DFT results

| formula | symmetry | case | functional | remark | result |
|---|---|---|---|---|---|
| Hf2ZrS3Se3 | R3 | - | r2SCAN+D3(BJ) | - | CBM effective mass 0.60 m_0 |
| Al2Cu9Y3 | C2/m, No. 12 | V_Y (q = 0) defect (18-fold site), supercell size: 28 atoms, reference: pure elements | PBEsol | - | E_form 3.68 eV |
| Sn12ScLa3 | P4/mmm, No. 123 | V_Sn (q = 0) defect (site 3 of 5), supercell size: 32 atoms, reference: pure elements | r2SCAN+SOC | doubtful: it includes the strain energy of another functional's geometry | E_form 0.61 eV |
| Pd7In | Fm-3m | Pb substituting for In, 1 in 4 | LDA | - | ΔE_sub 0.69 eV |
| Mg2Pd3Sb | - | (11-20) film, about 9 Å thick (on the ordered crystal's own axes), with Ca for the outermost Mg | PBEsol | - | WF 2.92 eV |
| ordered AlP0.5As0.5 | R-3m, No. 166 | V_As (q = 0) defect, 32-atom simulation cell | LDA | - | density of states within about 0.4 eV of the Fermi energy 0.241 states/eV per atom |
| InHgTlCl6 | P312, No. 149 | H_i (q = 0) defect, 27-atom simulation cell | HLE17 | - | net μ_spin per cell 1 μB; maximum local spin moment 0.467 μB |
| Ag4Pt5 | I4/mmm, No. 139 | - | SG4 | doubtful: it includes the strain energy of another functional's geometry | ΔEf 0.04 eV/atom |
| Ta4FeCo | I422 | (100) surface, 12.1 Å film | EAM (force field) | - | surface energy σ 2.51 J m-2 |
| MoNi2 | Cmcm | (001) surface, 10.4 Å film | WC | - | density of states within about 0.2 eV of the Fermi energy 0.795 states/eV per atom |
| Al2Sc6O | Fm-3m, No. 225 | (111) facet, 10.1 Å slab | r²SCAN | - | WF 3.87 eV |
| Sn3AgRh4Sr2 | P-4m2, No. 115 | Ag_Rh (q = 0) defect (site 2 of 3), 30-atom simulation cell | HSE06 | - | density of states within about 0.4 eV of the Fermi energy 0.380 states/eV per atom |